Simulation summary

gallium nitride, Pd(Ga), charge +1, spin 1, about C3v symmetry, nucleus: Pd with 4 N at 1.97 to 2.06 Å, part of the defect and with the most spin / r2SCAN on HSE06 geometries / atomic spin population (Voronoi partitioning) 0.815 electrons
beta-silicon nitride, silicon-site vanadium, charge 0, spin 1/2, about Cs symmetry, nucleus: Si with 4 N at 1.72 to 1.73 Å, 3.08 Å from the atom with the most spin / HSE06 / atomic spin population (Voronoi partitioning) 0.003 electrons / s contribution to the site's PAW-sphere spin magnetisation 0.002 electrons / spin-up minus spin-down p occupation in the atom's PAW sphere 0.003 electrons
monoclinic hafnium oxide in P21/c, #14, Y(Hf)-N(O) complex, charge -1, spin 1/2, on the O site with 4 Hf at a mean 2.20 Å, about C1 symmetry, nucleus: Hf with 6 O at 2.06 to 2.24 Å and 1 N at 2.22 Å, 2.22 Å from the atom with the most spin / DD-PBE0 on HSE06 geometries (remark: this charge is never the stable one) / atomic spin population (Voronoi partitioning) -0.007 electrons
aluminum nitride, O(N)-Mg(Al) complex, charge +1, spin 1/2, about Cs symmetry, nucleus: Mg with 3 N at 1.98 to 2.21 Å and 1 O at 2.02 Å, part of the defect, 2.21 Å from the atom with the most spin / HSE06 / atomic spin population (Voronoi partitioning) 0.025 electrons / s contribution to the site's PAW-sphere spin magnetisation -0.004 electrons / spin-up minus spin-down p occupation in the atom's PAW sphere 0.008 electrons / d-projected spin magnetization within the atom's PAW sphere 0.005 electrons
diamond cubic Si in Fd-3m, Au on Si's site next to interstitial Cr, charge +1, spin 1, about C3v symmetry, nucleus: Cr with 9 Si at 2.49 to 2.77 Å and 1 Au at 2.59 Å, part of the defect and with the most spin / HSE06 (remark: may be spin-contaminated) / atomic spin population (Voronoi partitioning) 3.714 electrons / s contribution to the site's PAW-sphere spin magnetisation 0.029 electrons / spin-up minus spin-down p occupation in the atom's PAW sphere 0.030 electrons / d-projected spin magnetization within the atom's PAW sphere 3.505 electrons
zinc-blende InP in F-43m, In on P's site, charge +3, spin 1/2, about Cs symmetry, nucleus: In with 3 In at 2.87 to 3.06 Å and 2 P at 3.00 to 3.30 Å, part of the defect and with the most spin / r2SCAN on HSE06 geometries (remark: this charge is never the stable one) / atomic spin population (Voronoi partitioning) 0.257 electrons
zinc oxide, N(O)-Ag(Zn) complex, charge 0, spin 1, about C1 symmetry, nucleus: Ag with 1 N at 2.02 Å and 3 O at 2.15 to 2.25 Å, part of the defect, 2.02 Å from the atom with the most spin / PBEsol on HSE06 geometries (remark: the ground state is unsure) / atomic spin population (Voronoi partitioning) 0.431 electrons
cubic yttrium oxide in Ia-3, #206, Va(O)-N(O) complex, charge 0, spin 1/2, about C1 symmetry, nucleus: Y with 5 O at 2.22 to 2.30 Å, with the most spin / DD-PBE0 on HSE06 geometries / atomic spin population (Voronoi partitioning) 0.236 electrons
hexagonal La2O3 in P-3m1, Si on La's site next to a vacancy of O, charge +2, spin 1/2, on the O site with 6 La at a mean 2.73 Å, about Cs symmetry, nucleus: La with 6 O at 2.35 to 2.71 Å, with the most spin / PBEsol on HSE06 geometries / atomic spin population (Voronoi partitioning) 0.187 electrons
germanium, Va(Ge)-As(Ge) complex, at the measured lattice, charge -2, spin 1/2, about Cs symmetry, nucleus: Ge with 4 Ge at 2.46 to 2.51 Å, 4.45 Å from the atom with the most spin, mean of 2 alike / PBEsol on HSE06 geometries (remark: probably depends on the cell's size; sensitive to the k-mesh) / atomic spin population (Voronoi partitioning) 0.013 electrons
4H-silicon carbide, C(i)-Ti(Si) complex, 4H polytype, charge +1, spin 1/2, on the quasi-cubic site of Si, about Cs symmetry, nucleus: C with 4 Si at 1.87 to 1.89 Å, 3.05 Å from the atom with the most spin, mean of 2 alike / r2SCAN on HSE06 geometries (remark: this charge is never the stable one) / atomic spin population (Voronoi partitioning) 0.018 electrons
rutile tin dioxide, In(Sn)-In(Sn) complex, charge 0, spin 1, about Cs symmetry, nucleus: Sn with 6 O at 2.05 to 2.08 Å, 7.4 Å from the atom with the most spin, mean of 2 alike / r2SCAN on HSE06 geometries / atomic spin population (Voronoi partitioning) 0.000 electrons
HZO in Pc, #7, La(Zr)-La(Zr) complex, polar orthorhombic phase, Hf and Zr in alternate (001) planes, charge -1, spin 1/2, about C1 symmetry, nucleus: La with 8 O at 2.30 to 2.85 Å, part of the defect, 2.3 Å from the atom with the most spin / PBEsol on HSE06 geometries (remark: this charge is never the stable one) / atomic spin population (Voronoi partitioning) 0.037 electrons
zinc-blende GaP in F-43m, Cu on Ga's site, charge -1, spin 1/2, about C1 symmetry, nucleus: Cu with 4 P at 2.29 to 2.30 Å, part of the defect and with the most spin / PBEsol on HSE06 geometries / atomic spin population (Voronoi partitioning) 0.198 electrons
rutile GeO2 in P42/mnm, Co on Ge's site, charge -2, spin 3/2, about D2h symmetry, nucleus: Co with 6 O at 2.01 Å, part of the defect and with the most spin / DD-PBE0 on HSE06 geometries / atomic spin population (Voronoi partitioning) 2.717 electrons
HfSiO4 in I41/amd, B on Si's site next to F on O's site, charge +1, spin 1/2, about Cs symmetry, nucleus: Hf with 8 O at 2.10 to 2.31 Å, 4.01 Å from the atom with the most spin / DD-PBE0 on HSE06 geometries / atomic spin population (Voronoi partitioning) 0.001 electrons
rutile titanium dioxide in P42/mnm, #136, Cr(Ti), charge 0, spin 1, about C2 symmetry, nucleus: Ti with 6 O at 1.85 to 2.09 Å, 3.55 Å from the atom with the most spin, mean of 2 alike / r2SCAN on HSE06 geometries / atomic spin population (Voronoi partitioning) 0.012 electrons
gallium arsenide, Pt(Ga), charge +1, spin 1, about Cs symmetry, nucleus: Pt with 4 As at 2.42 to 2.44 Å, part of the defect and with the most spin / DD-PBE0 on HSE06 geometries (remark: the ground state is unsure; sensitive to the k-mesh) / atomic spin population (Voronoi partitioning) 0.554 electrons
α-alumina in R-3c, #167, Pd(Al), charge -2, spin 1/2, about C1 symmetry, nucleus: Pd with 6 O at 2.07 to 2.43 Å, part of the defect and with the most spin / HSE06 / atomic spin population (Voronoi partitioning) 0.795 electrons / spin-up minus spin-down p occupation in the atom's PAW sphere 0.003 electrons / d-projected spin magnetization within the atom's PAW sphere 0.769 electrons
monoclinic zirconia in P21/c, #14, Va(O)-La(Zr) complex, charge 0, spin 1/2, on the O site with 3 Zr at a mean 2.09 Å, about C1 symmetry, nucleus: Zr with 7 O at 2.04 to 2.29 Å, 3.46 Å from the atom with the most spin / DD-PBE0 on HSE06 geometries / atomic spin population (Voronoi partitioning) 0.005 electrons
disilicon dinitride oxide in Cmc21, #36, C(N)-C(N) complex, charge -1, spin 1/2, about C1 symmetry, nucleus: Si with 1 O at 1.64 Å, 2 N at 1.72 to 1.73 Å and 1 C at 1.79 Å, 1.79 Å from the atom with the most spin / HSE06 / atomic spin population (Voronoi partitioning) 0.020 electrons / s contribution to the site's PAW-sphere spin magnetisation -0.003 electrons / spin-up minus spin-down p occupation in the atom's PAW sphere -0.003 electrons / d-projected spin magnetization within the atom's PAW sphere 0.010 electrons